Computed values

Crystal & Space group & Method & Remark & Maximum zone-center phonon frequency (no LO-TO splitting) [cm⁻¹] \\
\hline
calcium platinum tungsten oxide (CaPtWO$_6$) & P312 & LDA & without LO-TO splitting & 760 \\
Ca2Rh3As & R-3m & HSE12s & without LO-TO splitting & 270 \\
beryllium mercury selenide (BeHg$_4$Se$_5$) & I$\bar{4}$ & vdW-DF2 & without LO-TO splitting & 369 \\
Pd$_4$AuCuSn$_2$ intermetallic & Amm2 & PBEsol & without LO-TO splitting & 195 \\